First-principles data

Task: estimate the r²SCAN on HSE06 geometries result for a complex of a hydrogen interstitial defect and gallium incorporated on the aluminum sublattice in wurtzite aluminum nitride (charge 0, spin 1/2, about Cs symmetry, nucleus: Al with 4 N at 1.90 to 1.92 Å and 1 H at 1.97 Å, 1.97 Å from the atom with the most spin, mean of 2 alike) (remark: this charge is never the stable one; the isotropic part lacks core polarization).
Answer: ²⁷Al isotropic hyperfine coupling constant -10.4 MHz and ²⁷Al anisotropic hyperfine constant b (A∥ = a + 2b) 1.14 MHz